Crystal & Symmetry & Functional & Formation energy [eV per atom] \\
\hline
ThNbC$_{2}$ & R$\bar{3}$m & r2SCAN & -0.42 \\
chalcopyrite BeSiN$_{2}$ & - & r2SCAN & -1.40 \\